Calculated properties

PBEsol run on CoPdMn (P-3m1) (remark: not the ground state; doubtful) finished: formation energy = 0.2 eV per atom
PET-MAD-S 1.6 (machine-learned potential) run on LaLuF6 (P2/m) finished: formation energy = -4.4 eV per atom
r2SCAN run on TaHfCN (Pmm2) (remark: doubtful: it includes the strain energy of another functional's geometry) finished: formation energy = -0.8 eV per atom
LDA run on BaCaRu2O6 (Imm2) (remark: doubtful: it includes the strain energy of another functional's geometry) finished: formation energy = -2.3 eV per atom